First-principles data

At the MACE-MPA-0 (machine-learned potential) level, the (112̄0) face of trigonal RbLi₂H₃ [P3̄m1] (slab thickness = 10.0 Å) (remark: doubtful: the cells may differ in a second way, such as a distortion that only some of them made, so their differences needn't come from the stated change) shows a surface energy per unit area of -0.27 J/m^2.

According to DFT (r2SCAN), the (010) face of monoclinic In₄NPAs₂ [Cm] (slab thickness = 6.2 Å) (remark: doubtful: it includes the strain energy of another functional's geometry) has a surface energy per unit area of 0.65 J/m^2.

At the DFT (PBEsol) level, orthorhombic Zn₃S₂Se [Imm2] shows a lattice parameter along the a axis of 3.851 angstrom, a cell parameter along the b axis of 11.55 angstrom, a c of 5.442 angstrom, a mass per unit volume of 4.652 g/cm³, an average nearest-neighbor distance of 2.336 angstrom and a min. internuclear distance of 2.320 angstrom.

According to DFT (PBEsol), the (001) face of orthorhombic SbTe₂I [Pmma] (slab thickness = 5.7 Å) has a mean density of states in a window of roughly ±0.2 eV centred on E_F of 0.353 states/eV per atom.

According to optB88-vdW, a 2D slab of monoclinic ZrPtS₂Se₂ [Pm] (1L nanosheet) (remark: doubtful) has an EA of 4.99 eV.

According to HSE06@PBE, the (101̄0) face of hexagonal ordered CdS₀.₅Se₀.₅ [P6₃mc] (slab thickness = 11.0 Å) has an EA of 4.55 eV.

At the DFT (r2SCAN) level, N substituting for O (4-fold site) in CsSbP2O8 [P-3] (4.17% N) shows a calculated largest E_g near the Fermi energy of 2.638 eV and a calculated energy separation between the highest filled and lowest empty states of 0.000 eV.

According to SevenNet-0 (machine-learned potential), monoclinic ordered Al₀.₇₅Ga₀.₂₅P₀.₇₅As₀.₂₅ [Cm] has a ΔE_f of -0.56 eV/atom.